1. Pd3Sr (space group R-3m): DFT-r2SCAN B_0 104 GPa
2. AgCo3La3 (space group P6_3/m): DFT-r2SCAN average QTAIM atomic volume of La 26.8 Å3, average QTAIM atomic volume of Co 16.7 Å3, average QTAIM atomic volume of Ag 35.3 Å3
3. MnF4 (space group I41/a): r2SCAN+U electron band mass 12.00 m0
4. Ge3MgPd4Y2 (space group P-4m2): DFT-r2SCAN B_0 115 GPa
5. MnO5PaRb (space group Cc): r2SCAN+U m(Mn) 2.41 μ_B, m(Pa) 0.05 μ_B
6. Al2TiZn (space group P4/mmm): DFT-r2SCAN average QTAIM atomic volume of Ti 11.8 Å3, average QTAIM atomic volume of Zn 17.8 Å3, average QTAIM atomic volume of Al 15.3 Å3
7. Rh5ScZn4 (space group P4/mmm): DFT-r2SCAN Re ε_r at 633 nm wavelength -1.8, imaginary permittivity ε″ at 633 nm 14
8. AgFePd6 (space group P4/mmm): DFT-r2SCAN free-carrier plasma energy without interband screening 5.82 eV, lowest of the three principal unscreened plasma energies 5.55 eV, plasmonic figure of merit −ε′/ε″ at 633 nm 0.53, fraction of incident sunlight absorbed by an opaque specimen 30 %, T_lum (film thickness 10 nm) 20 %, width of the energy range where the principal components of Re ε differ in sign 0.00 eV
9. gamma-sodium tetrahydroborate: r2SCAN shifted to the HSE06 gap n_a(589 nm) 1.58, refractive index along the b axis at 589 nm 1.59, n_c(589 nm) 1.58; vs experimental value: NaBH4 (Fm-3m): refractive index 1.547 (at 589 nm)
10. Na5Np3O12 (space group P-62m): DFT-r2SCAN nearest-neighbour bond length d(Np–O) 1.87 Å, nearest-neighbour bond length d(Na–O) 2.31 Å
11. Ag2CuF6 (space group P2_1/c): DFT-r2SCAN elastic stiffness constant C46 -11.2 GPa
12. AlCo5 (space group Cmmm): DFT-r2SCAN elastic stiffness constant C11 262 GPa, elastic stiffness constant C12 151 GPa, elastic stiffness constant C13 149 GPa, elastic stiffness constant C22 359 GPa, elastic stiffness constant C23 54.4 GPa, elastic stiffness constant C33 361 GPa